DFT results

[optB88-vdW//rev-vdW-DF2] reaction RuCp2* → Ru(Cp)* + (Cp)* on Ru(0001) precovered with 7.5 CO per nm², lateral cell area: 1.59 nm² (remark: the same calculation in rev-vdW-DF2 missed its lab check on clean surfaces' barriers; DFT didn't follow the whole path): transition-state energy relative to the adsorbed reactant = 1.15 eV
[rev-vdW-DF2] Rh(CH2CHCH2)(CO)2* ⟶ Rh(CH2CCH2)(CO)2* + H* on a 7.6 nm⁻² I-precovered, Si-terminated RhSi(011) surface (MnP type, b < a < c), lateral cell area: 1.58 nm² (remark: this method missed its lab check on clean surfaces' barriers; an adsorbed state may be short-lived): transition-state energy relative to the adsorbed reactant = 3.01 eV
[optB88-vdW//rev-vdW-DF2] H2* → 2 H* on NH-precovered Mo(110) (12.5 NH/nm²), lateral cell area: 1.12 nm² (remark: the same calculation in rev-vdW-DF2 missed its lab check on clean surfaces' barriers): transition-state energy relative to the adsorbed reactant = 0.15 eV, reverse activation energy relative to the separately adsorbed products = 0.73 eV, TS energy vs. gas-phase reactant = 0.02 eV
[r2SCAN+rVV10//rev-vdW-DF2] the reaction CH2N* → CH2* + N* on Al-terminated Ni2Al3(10-11) (remark: the same calculation in rev-vdW-DF2 missed its lab check; a structure isn't fully relaxed): transition-state energy relative to the adsorbed reactant = 0.97 eV
[RPBE//rev-vdW-DF2] CN* → C* + N* on N-precovered Ir(111) (5.8 N/nm²), lateral cell area: 1.03 nm² (remark: the barrier may be too high, as the path starts above the reactants' lowest state): transition-state energy relative to the adsorbed reactant = 3.01 eV, reverse activation energy relative to the separately adsorbed products = 1.51 eV, E_TS(covered) − E_TS(clean), both relative to the gas phase = 1.55 eV
[rev-vdW-DF2] the reaction CH2C(OH)CHCO* → CH2C(O)CHCO* + H* on Rh(100) (remark: this method missed its lab check): transition-state energy relative to the adsorbed reactant = 0.46 eV, TS energy vs. gas-phase reactant = -3.02 eV
[rev-vdW-DF2] the reaction Al(N(CH3)2)(iPr-amd)* → Al(iPr-amd)* + N(CH3)2* on Al-terminated NiAl(100), iPr-amd: N,N'-diisopropylacetamidinate (remark: this method missed its lab check): transition-state energy relative to the adsorbed reactant = 0.85 eV
[r2SCAN+rVV10//rev-vdW-DF2] SiH3N(CH3)2* → SiH2N(CH3)2* + H* step on Ni-terminated δ-Ni2Si(100), indexed with b < a < c, at an Cl precoverage of 5.7 nm⁻², lateral cell area: 1.05 nm² (remark: the same calculation in rev-vdW-DF2 missed its lab check on clean surfaces' barriers; the layer rearranges into a higher form than its reference, and a lower one may exist; it may split as it lands): transition-state energy relative to the adsorbed reactant = 0.00 eV